Simulation summary

1. diffusion of the interstitial O along the (211) twin boundary in θ-CuAl2: RPBE (remark: not checked against measurements) segregation energy from the same defect in bulk CuAl2 (negative if bound) -0.39 eV